Calculated properties

Calculations on the point defect Ti_Ni in B31 nickel monosilicide with r2SCAN (remark: not checked against measurements) yield a defect relaxation volume of 9.4 Å3, a dE_f/dε for biaxial strain in the (001) plane, tension positive of -71 meV/% and a dE_f/dε (uniaxial stress ∥ [100], tensile ε > 0) of -36 meV/%. Calculations on a N_O-V_In pair in IGZO [P2/m] (ordered cation sublattice, most stable configuration taken separately for each charge state) with r2SCAN (remark: depends on the cell's size; not checked against measurements) yield a relaxation volume ΔV_rel of the +2 charge state, Fermi energy at the valence band edge of 13.2 Å3, a charge-state +2 relaxation volume, Fermi level pinned to the conduction band edge of 19.5 Å3, a gradient of formation energy against tensile biaxial strain, (001) plane, charge +2, p-type limit (EF at VBM) of 212 meV/% and a ∂E_form/∂ε for [100] uniaxial loading with free lateral relaxation, tensile strain positive, charge +2, Fermi energy at the VBM of -8 meV/%. With DD-r²SCAN, we obtain for the point defect P_S in zinc-blende ZnS (lowest-energy structure taken separately for each charge) (remark: not checked against measurements) a relaxation volume ΔV_rel of the -1 charge state, Fermi energy at the valence band edge of 1.9 Å3, a charge-state -1 relaxation volume, Fermi level pinned to the conduction band edge of -8.0 Å3, a gradient of formation energy against tensile biaxial strain, (001) plane, charge -1, p-type limit (EF at VBM) of -8 meV/% and a ∂E_form/∂ε for [110] uniaxial loading with free lateral relaxation, tensile strain positive, charge -1, Fermi energy at the VBM of -4 meV/%. Calculations on chlorine displaced off-center from the aluminum lattice site in CuAl [C2/m] (Al sublattice 4i, first neighbor Cu, first-neighbor distance 2.43 Å, cell choice β = 125°) with r2SCAN yield a ΔV_rel, 240-site supercell of 10.7 Å3, a shortest defect–Cu distance of 2.28 Å, an off-centre displacement of the Cl defect atom from its site of 0.82 Å and a net atomic charge of the Cl defect atom from Bader analysis of -0.88 e. With DD-r²SCAN, we obtain for the point defect Ir_Si in alpha-quartz silica [P3₂21] (lowest-energy structure taken separately for each charge) (remark: not checked against measurements) a relaxation volume ΔV_rel of the +1 charge state, Fermi energy at the valence band edge of -1.7 Å3, a charge-state +1 relaxation volume, Fermi level pinned to the conduction band edge of 18.9 Å3, a gradient of formation energy against tensile biaxial strain, (001) plane, charge +1, p-type limit (EF at VBM) of 35 meV/%, a dE_f/dε for uniaxial stress ∥ [100] (ε > 0 in tension, q = +1, EF = E_VBM, min. over orientations) of -10 meV/% and a strain coefficient of the formation energy (tension positive) for uniaxial loading along [100] with free lateral relaxation, most positive over orientations, charge +1, Fermi level at EV of 51 meV/%. With r2SCAN, we obtain for Cu on Al's site in rhombohedral LaAlO3 [R-3c] (in its lowest form at each charge) (remark: rough, as the host's stress is far from linear; not checked against measurements) an Ω_rel at q = 0 of 3.8 Å3. With DD-r²SCAN, we obtain for a F_C-Oᵢ pair in 4H-silicon carbide (lowest-energy structure taken separately for each charge) (remark: not checked against measurements) an Ω_rel at q = 0 of 10.6 Å3, a biaxial strain coefficient of the formation energy, (001) plane, tensile strain positive, charge state q = 0 of -311 meV/%, a strain sensitivity of the defect formation energy under [100] uniaxial tensile stress, signed minimum over orientations (q = 0) of -146 meV/% and a highest slope of formation energy vs. tensile strain among defect orientations, uniaxial stress along [100], charge 0 of -81 meV/%. With PBEsol, we obtain for the point defect Arᵢ in A-lanthana (in the energetically most favorable arrangement on its migration route) (remark: a rival form or path lies close; not checked against measurements) an Ω_rel at q = 0 of 12.3 Å3.